{"compound": "(100)-oriented orthorhombic BiFeO3 surface", "system": "8.3 Å film", "method": "HSE06", "remark": "not the ground state", "magnetic moment [μB per atom]": 1.0}